r2SCAN predicts that a free-standing 1.09 nm thick (110) film of Ir (Fm-3m) (8 atomic layers, with 9.5 F atoms/nm² adsorbed in an ordered layer on the top face, 300 K, current along [001]) (remark: not checked against measurements; magnetic here, unlike the bulk, perhaps spuriously; functionals differ widely on its moments) has a ballistic conductance per width (Fermi level shifted by -0.2 eV) of 11.5 G₀/nm, a ballistic conductance per width (Fermi level shifted by -0.1 eV) of 11.2 G₀/nm, a ballistic conductance per width (Fermi level shifted by +0.1 eV) of 11.9 G₀/nm and a ballistic conductance per width (Fermi level shifted by +0.2 eV) of 12.0 G₀/nm.

PBEsol + non-self-consistent spin-orbit coupling on rescaled r²SCAN geometries predicts that an unsupported (110) film with a thickness of 0.64 nm, made of AlIr (Pm3̄m) (3 atomic layers thick, top surface covered by an ordered oxygen overlayer at 7.9 atoms nm⁻², T = 300 K, current ∥ [001]) (remark: not checked against measurements) has a ballistic conductance per width (Fermi level shifted by -0.2 eV) of 6.46 G₀/nm, a ballistic conductance per width (Fermi level shifted by -0.1 eV) of 6.85 G₀/nm, a ballistic conductance per width (Fermi level shifted by +0.1 eV) of 7.35 G₀/nm and a ballistic conductance per width (Fermi level shifted by +0.2 eV) of 7.34 G₀/nm.

PBEsol predicts that an unsupported (110) film with a thickness of 3.05 nm, made of Pt (Fm3̄m) ([11̄0] transport, 22 ML slab, 300 K) (remark: not checked against measurements) has a ballistic conductance per width (Fermi level shifted by -0.2 eV) of 70.8 G₀/nm, a ballistic conductance per width (Fermi level shifted by -0.1 eV) of 76.2 G₀/nm, a ballistic conductance per width (Fermi level shifted by +0.1 eV) of 65.6 G₀/nm and a ballistic conductance per width (Fermi level shifted by +0.2 eV) of 55.0 G₀/nm.

r2SCAN gives a free-standing 4.05 nm thick (111) film of Au (Fm-3m) (17 atomic layers, 300 K, current along [10-1]) (remark: not checked against measurements) a ballistic conductance per width of 46.5 G₀/nm, a ballistic conductance per cross-sectional area of 0.890 ×10¹⁵ S/m², a ratio to the bulk's ballistic conductance per area of 0.986 and a ratio to the bulk's conductivity (at the same constant relaxation time) of 0.946.

PBEsol + non-self-consistent spin-orbit coupling on rescaled r²SCAN geometries gives a free-standing 0.68 nm thick (11-20) film of Ru (P63/mmc) (5 atomic layers, 300 K, current along [1-100]) (remark: not checked against measurements; functionals differ widely on its moments) a ballistic conductance per width (Fermi level shifted by -0.2 eV) of 6.78 G₀/nm, a ballistic conductance per width (Fermi level shifted by -0.1 eV) of 7.24 G₀/nm, a ballistic conductance per width (Fermi level shifted by +0.1 eV) of 6.90 G₀/nm and a ballistic conductance per width (Fermi level shifted by +0.2 eV) of 6.35 G₀/nm.

PBEsol on rescaled r²SCAN geometries predicts that an unsupported (0001) film with a thickness of 0.48 nm, made of MoP (P6̄m2) (3 atomic layers, Mo-terminated on both sides, T = 300 K, transport along [11̄00]) (remark: not checked against measurements) has a ballistic conductance per width of 7.57 G₀/nm, a ballistic conductance per cross-sectional area of 1.24 ×10¹⁵ S/m², a ratio to the bulk's ballistic conductance per area of 2.00 and a ratio to the bulk's conductivity (at the same constant relaxation time) of 1.59.

PBEsol on rescaled r²SCAN geometries predicts that a free-standing 0.75 nm thick (100) film of RuAl (Pm-3m) (5 atomic layers, both faces Al-terminated, with 5.6 O atoms/nm² adsorbed in an ordered layer on the top face, 300 K, current along [011]) (remark: not checked against measurements) has a ballistic conductance per width (Fermi level shifted by -0.2 eV) of 6.03 G₀/nm, a ballistic conductance per width (Fermi level shifted by -0.1 eV) of 6.20 G₀/nm, a ballistic conductance per width (Fermi level shifted by +0.1 eV) of 4.85 G₀/nm and a ballistic conductance per width (Fermi level shifted by +0.2 eV) of 4.20 G₀/nm.

RPBE on rescaled PBEsol geometries gives an unsupported (110) film with a thickness of 1 nm, made of AlCo (Pm3̄m) ([11̄0] transport, 5 ML slab, 300 K) (remark: not checked against measurements) a ballistic conductance per width of 6.03 G₀/nm, a ballistic conductance per cross-sectional area of 0.460 ×10¹⁵ S/m², a ratio to the bulk's ballistic conductance per area of 1.10 and a ratio to the bulk's conductivity (at the same constant relaxation time) of 0.848.

RPBE on rescaled r²SCAN geometries gives a free-standing 1.02 nm thick (100) film of Al3Sc (Pm-3m) (5 atomic layers, both faces Al-terminated, with 6 N atoms/nm² adsorbed in an ordered layer on the top face, 300 K, current along [011]) (remark: not checked against measurements) a ballistic conductance per width (Fermi level shifted by -0.2 eV) of 6.93 G₀/nm, a ballistic conductance per width (Fermi level shifted by -0.1 eV) of 6.65 G₀/nm, a ballistic conductance per width (Fermi level shifted by +0.1 eV) of 5.07 G₀/nm and a ballistic conductance per width (Fermi level shifted by +0.2 eV) of 4.72 G₀/nm.

PBEsol on rescaled r²SCAN geometries gives an unsupported (110) film with a thickness of 1.74 nm, made of Ag (Fm3̄m) ([001] transport, 12 ML slab, 300 K) (remark: not checked against measurements) a ballistic conductance per width (Fermi level shifted by -0.2 eV) of 16.9 G₀/nm, a ballistic conductance per width (Fermi level shifted by -0.1 eV) of 17.1 G₀/nm, a ballistic conductance per width (Fermi level shifted by +0.1 eV) of 17.3 G₀/nm and a ballistic conductance per width (Fermi level shifted by +0.2 eV) of 17.2 G₀/nm.

RPBE on rescaled r²SCAN geometries predicts that a free-standing 2.98 nm thick (100) film of Ta (Im-3m) (18 atomic layers, 300 K, current along [001]) (remark: not checked against measurements) has a ballistic conductance per width of 51.5 G₀/nm, a ballistic conductance per cross-sectional area of 1.33 ×10¹⁵ S/m², a ratio to the bulk's ballistic conductance per area of 0.762 and a ratio to the bulk's conductivity (at the same constant relaxation time) of 0.659.

r2SCAN gives an unsupported (111) film with a thickness of 3 nm, made of Mo (Im3̄m) ([12̄1] transport, 33 ML slab, 300 K) (remark: not checked against measurements) a ballistic conductance per width of 19.0 G₀/nm, a ballistic conductance per cross-sectional area of 0.491 ×10¹⁵ S/m², a ratio to the bulk's ballistic conductance per area of 0.412 and a ratio to the bulk's conductivity (at the same constant relaxation time) of 0.198.

RPBE on rescaled r²SCAN geometries gives a free-standing 0.48 nm thick (111) film of Nb (Im-3m) (5 atomic layers, 300 K, current along [10-1]) (remark: not checked against measurements) a ballistic conductance per width (Fermi level shifted by -0.2 eV) of 4.01 G₀/nm, a ballistic conductance per width (Fermi level shifted by -0.1 eV) of 3.70 G₀/nm, a ballistic conductance per width (Fermi level shifted by +0.1 eV) of 4.11 G₀/nm and a ballistic conductance per width (Fermi level shifted by +0.2 eV) of 4.72 G₀/nm.

PBEsol + non-self-consistent spin-orbit coupling on rescaled r²SCAN geometries gives an unsupported (0001) film with a thickness of 0.99 nm, made of WC (P6̄m2) (7 atomic layers, W-terminated on both sides, T = 300 K, transport along [11̄00]) (remark: not checked against measurements) a ballistic conductance per width (Fermi level shifted by -0.2 eV) of 6.96 G₀/nm, a ballistic conductance per width (Fermi level shifted by -0.1 eV) of 6.97 G₀/nm, a ballistic conductance per width (Fermi level shifted by +0.1 eV) of 6.56 G₀/nm and a ballistic conductance per width (Fermi level shifted by +0.2 eV) of 6.08 G₀/nm.

PBEsol on rescaled r²SCAN geometries gives an unsupported (110) film with a thickness of 0.57 nm, made of Al₂Cu (I4/mcm) (ordered fluorine adsorption at 4.9 atoms/nm² on the upper face of a slab of 5 atomic planes, each side ending in Al initially 1.35 Å from the Al plane beneath, conduction along [001] at 300 K) (remark: not checked against measurements) a ballistic conductance per width of 4.45 G₀/nm, a ballistic conductance per cross-sectional area of 0.608 ×10¹⁵ S/m², a ratio to the bulk's ballistic conductance per area of 0.532, a ratio to the bulk's conductivity (at the same constant relaxation time) of 0.266 and a ratio to the clean film's ballistic conductance (along the same crystal direction) of 0.646.

PBEsol on rescaled r²SCAN geometries predicts that an unsupported (100) film with a thickness of 0.76 nm, made of Rh (Fm3̄m) (4 atomic layers thick, top surface covered by an ordered oxygen overlayer at 6.9 atoms nm⁻², T = 300 K, current ∥ [011]) (remark: not checked against measurements) has a ballistic conductance per width of 13.3 G₀/nm, a ballistic conductance per cross-sectional area of 1.36 ×10¹⁵ S/m², a ratio to the bulk's ballistic conductance per area of 0.586 and a ratio to the bulk's conductivity (at the same constant relaxation time) of 0.350.

RPBE on rescaled r²SCAN geometries gives an unsupported (111) film with a thickness of 3.07 nm, made of CoSi₂ (Fm3̄m) ([101̄] transport at 300 K, 30 atomic layers, two Si-terminated surfaces with an as-cut outer Si–Co interlayer distance of 0.77 Å) (remark: not checked against measurements) a ballistic conductance per width (Fermi level shifted by -0.2 eV) of 30.9 G₀/nm, a ballistic conductance per width (Fermi level shifted by -0.1 eV) of 30.2 G₀/nm, a ballistic conductance per width (Fermi level shifted by +0.1 eV) of 28.1 G₀/nm and a ballistic conductance per width (Fermi level shifted by +0.2 eV) of 25.7 G₀/nm.

RPBE on rescaled r²SCAN geometries gives an unsupported (101̄0) film with a thickness of 3.09 nm, made of Os (P6₃/mmc) (thickness 26 atomic layers, two Os-terminated surfaces, each cut 0.79 Å above the underlying layer, T = 300 K, I ∥ [12̄10]) (remark: not checked against measurements; functionals differ widely on its moments) a ballistic conductance per width (Fermi level shifted by -0.2 eV) of 42.3 G₀/nm, a ballistic conductance per width (Fermi level shifted by -0.1 eV) of 44.7 G₀/nm, a ballistic conductance per width (Fermi level shifted by +0.1 eV) of 43.9 G₀/nm and a ballistic conductance per width (Fermi level shifted by +0.2 eV) of 45.4 G₀/nm.

RPBE on rescaled PBEsol geometries predicts that an unsupported (0001) film with a thickness of 0.2 nm, made of Co (P6₃/mmc) (thickness 1 ML, temperature 300 K, current direction [112̄0]) (remark: not checked against measurements) has a ballistic conductance per width (Fermi level shifted by -0.2 eV) of 7.28 G₀/nm, a ballistic conductance per width (Fermi level shifted by -0.1 eV) of 7.49 G₀/nm, a ballistic conductance per width (Fermi level shifted by +0.1 eV) of 8.25 G₀/nm and a ballistic conductance per width (Fermi level shifted by +0.2 eV) of 8.23 G₀/nm.

PBEsol + non-self-consistent spin-orbit coupling on rescaled r²SCAN geometries gives a free-standing 2.96 nm thick (101) film of MoSi2 (I4/mmm) (30 atomic layers, both faces Si-terminated and cut 0.99 Å above the next Mo layer, 300 K, current along [010]) (remark: not checked against measurements) a ballistic conductance per width of 10.2 G₀/nm, a ballistic conductance per cross-sectional area of 0.266 ×10¹⁵ S/m², a ratio to the bulk's ballistic conductance per area of 2.28 and a ratio to the bulk's conductivity (at the same constant relaxation time) of 1.58.

r2SCAN gives an unsupported (100) film with a thickness of 0.77 nm, made of NiSi (Pnma) (atomic layers: 12, termination: Si on Ni (both surfaces), as-cut outer layer spacing: 0.87 Å, adsorbate: F (ordered, top surface), coverage: 5.4 atoms/nm², temperature: 300 K, current direction: [010]) (remark: not checked against measurements) a ballistic conductance per width of 5.89 G₀/nm, a ballistic conductance per cross-sectional area of 0.595 ×10¹⁵ S/m², a ratio to the bulk's ballistic conductance per area of 1.05, a ratio to the bulk's conductivity (at the same constant relaxation time) of 0.641 and a ratio to the clean film's ballistic conductance (along the same crystal direction) of 0.910.

r2SCAN predicts that an unsupported (001) film with a thickness of 1.7 nm, made of TiSi₂ (Fddd) (a < b < c setting, 8 atomic layers thick, ordered H adlayer on the top surface at 5.1 atoms/nm², T = 300 K, transport along [11̄0]) (remark: not checked against measurements) has a ballistic conductance per width (Fermi level shifted by -0.2 eV) of 9.46 G₀/nm, a ballistic conductance per width (Fermi level shifted by -0.1 eV) of 9.13 G₀/nm, a ballistic conductance per width (Fermi level shifted by +0.1 eV) of 10.2 G₀/nm and a ballistic conductance per width (Fermi level shifted by +0.2 eV) of 11.1 G₀/nm.

RPBE on rescaled r²SCAN geometries predicts that an unsupported (101) film with a thickness of 0.42 nm, made of IrSi (Pnma) ([010] transport at 300 K, 6 atomic layers, two Ir-terminated surfaces with an as-cut outer Ir–Si interlayer distance of 0.21 Å) (remark: not checked against measurements; partly reconstructed from the ideal cut) has a ballistic conductance per width (Fermi level shifted by -0.2 eV) of 3.48 G₀/nm, a ballistic conductance per width (Fermi level shifted by -0.1 eV) of 3.47 G₀/nm, a ballistic conductance per width (Fermi level shifted by +0.1 eV) of 2.85 G₀/nm and a ballistic conductance per width (Fermi level shifted by +0.2 eV) of 3.22 G₀/nm.

PBEsol on rescaled r²SCAN geometries predicts that a free-standing 0.42 nm thick (110) film of TiAl (P4/mmm) (indices of the four-atom cell, 3 atomic layers, both faces Al-terminated, 300 K, current along [1-10]) (remark: not checked against measurements) has a ballistic conductance per width of 4.61 G₀/nm, a ballistic conductance per cross-sectional area of 0.852 ×10¹⁵ S/m², a ratio to the bulk's ballistic conductance per area of 0.960 and a ratio to the bulk's conductivity (at the same constant relaxation time) of 1.21.

PBEsol on rescaled r²SCAN geometries predicts that an unsupported (100) film with a thickness of 0.64 nm, made of TiN (Fm3̄m) ([011] transport, 3 ML slab, 300 K) (remark: not checked against measurements) has a ballistic conductance per width (Fermi level shifted by -0.2 eV) of 9.24 G₀/nm, a ballistic conductance per width (Fermi level shifted by -0.1 eV) of 9.59 G₀/nm, a ballistic conductance per width (Fermi level shifted by +0.1 eV) of 10.0 G₀/nm and a ballistic conductance per width (Fermi level shifted by +0.2 eV) of 10.3 G₀/nm.

PBEsol on rescaled r²SCAN geometries gives a free-standing 0.66 nm thick (100) film of CoSi (P213) (12 atomic layers, both faces Co/Si-terminated and cut 0.87 Å above the next Co/Si layer, with 5.2 H atoms/nm² adsorbed in an ordered layer on the top face, 300 K, current along the more conductive in-plane <100> axis) (remark: not checked against measurements) a ballistic conductance per width of 3.47 G₀/nm, a ballistic conductance per cross-sectional area of 0.408 ×10¹⁵ S/m², a ratio to the bulk's ballistic conductance per area of 5.40, a ratio to the bulk's conductivity (at the same constant relaxation time) of 4.50 and a share of the ballistic conductance in the majority spin channel of 48 %.

PBEsol on rescaled r²SCAN geometries gives a free-standing 1.73 nm thick (111) film of NiAl (Pm-3m) (21 atomic layers, both faces Al-terminated, 300 K, current along [10-1]) (remark: not checked against measurements) a ballistic conductance per width of 16.1 G₀/nm, a ballistic conductance per cross-sectional area of 0.721 ×10¹⁵ S/m², a ratio to the bulk's ballistic conductance per area of 0.699 and a ratio to the bulk's conductivity (at the same constant relaxation time) of 0.601.

r2SCAN gives an unsupported (0001) film with a thickness of 0.88 nm, made of NbSi₂ (P6₂22) ([101̄0] transport, 4 ML slab, 300 K) (remark: not checked against measurements) a ballistic conductance per width (Fermi level shifted by -0.2 eV) of 5.81 G₀/nm, a ballistic conductance per width (Fermi level shifted by -0.1 eV) of 6.79 G₀/nm, a ballistic conductance per width (Fermi level shifted by +0.1 eV) of 6.75 G₀/nm and a ballistic conductance per width (Fermi level shifted by +0.2 eV) of 5.51 G₀/nm.

RPBE on rescaled r²SCAN geometries gives a free-standing 0.62 nm thick (111) film of NiSi2 (Fm-3m) (6 atomic layers, both faces Si-terminated and cut 0.78 Å above the next Ni layer, with 8 O atoms/nm² adsorbed in an ordered layer on the top face, 300 K, current along [10-1]) (remark: not checked against measurements) a ballistic conductance per width of 3.63 G₀/nm, a ballistic conductance per cross-sectional area of 0.445 ×10¹⁵ S/m², a ratio to the bulk's ballistic conductance per area of 0.748 and a ratio to the bulk's conductivity (at the same constant relaxation time) of 0.639.

RPBE on rescaled r²SCAN geometries gives an unsupported (111) film with a thickness of 3.01 nm, made of AlRh (Pm3̄m) (35 atomic layers, Al-terminated on both sides, T = 300 K, transport along [12̄1]) (remark: not checked against measurements) a ballistic conductance per width (Fermi level shifted by -0.2 eV) of 14.7 G₀/nm, a ballistic conductance per width (Fermi level shifted by -0.1 eV) of 16.0 G₀/nm, a ballistic conductance per width (Fermi level shifted by +0.1 eV) of 15.0 G₀/nm and a ballistic conductance per width (Fermi level shifted by +0.2 eV) of 16.7 G₀/nm.

PBEsol + non-self-consistent spin-orbit coupling on rescaled r²SCAN geometries gives a free-standing 0.68 nm thick (110) film of WSi2 (I4/mmm) (3 atomic layers, with 5.6 H atoms/nm² adsorbed in an ordered layer on the top face, 300 K, current along [1-10]) (remark: not checked against measurements) a ballistic conductance per width of 3.92 G₀/nm, a ballistic conductance per cross-sectional area of 0.447 ×10¹⁵ S/m², a ratio to the bulk's ballistic conductance per area of 3.38, a ratio to the bulk's conductivity (at the same constant relaxation time) of 1.20 and a ratio to the clean film's ballistic conductance (along the same crystal direction) of 0.601.

PBEsol + non-self-consistent spin-orbit coupling on rescaled r²SCAN geometries predicts that an unsupported (110) film with a thickness of 1.12 nm, made of W (Im3̄m) ([11̄1̄] transport, 5 ML slab, 300 K) (remark: not checked against measurements) has a ballistic conductance per width of 16.2 G₀/nm, a ballistic conductance per cross-sectional area of 1.12 ×10¹⁵ S/m², a ratio to the bulk's ballistic conductance per area of 1.29 and a ratio to the bulk's conductivity (at the same constant relaxation time) of 0.969.